wurtzite SiGe (P63mc) | PBEsol | E_form: 0.0 eV atom⁻¹
ordered PdVGe0.5Si1.5 (Pm, monoclinic) | r2SCAN+rVV10 (remark: doubtful: it includes the strain energy of another functional's geometry) | E_form: -0.3 eV atom⁻¹
VMn2 (P-3m1) | PET-OMat-S (machine-learned potential) | E_form: 0.1 eV atom⁻¹
Au5Al (R32) | LDA (remark: doubtful: it includes the strain energy of another functional's geometry) | E_form: -0.2 eV atom⁻¹
ordered Hf0.25Zr0.75N (Cmmm, orthorhombic) | LDA (remark: doubtful: it includes the strain energy of another functional's geometry) | E_form: -2.2 eV atom⁻¹
YAlO3 (Cc) | PBE | E_form: -3.2 eV atom⁻¹; vs lab value: YAlO3 (perovskite, Pnma): formation enthalpy = -1813.4 kJ/mol (298 K)
Cu2CdSnO4 (P4mm, tetragonal) | PBE (remark: doubtful: it includes the strain energy of another functional's geometry) | E_form: -0.6 eV atom⁻¹
Mn3CuN (P-4m2, tetragonal) | PBE (remark: doubtful) | E_form: -0.1 eV atom⁻¹
P2Pb2O7 (Fd-3m, cubic) | SevenNet-0 (machine-learned potential) | E_form: -1.1 eV atom⁻¹
ordered GaP0.4As0.6 (Cm, monoclinic) | PBEsol | E_form: -0.3 eV atom⁻¹
Ba2TiSi2O8 (P4bm) | MACE-MPA-0 (machine-learned potential) | E_form: -3.2 eV atom⁻¹
TaVC2 (P-6m2, hexagonal) | PBEsol | E_form: -0.3 eV atom⁻¹